BEEF-vdW on rescaled rev-vdW-DF2 geometries predicts that Pd_Al in Al₃Ti(110) (Al termination, depth 1.1 Å) (remark: the same calculation in rev-vdW-DF2 missed its lab check on pure metals) has a substitution energy (Pd taken from solid Pd, Al returned to solid Al) of -0.10 eV and a segregation energy (from the like site 4.0 Å deep, negative if this site is favored) of -0.68 eV.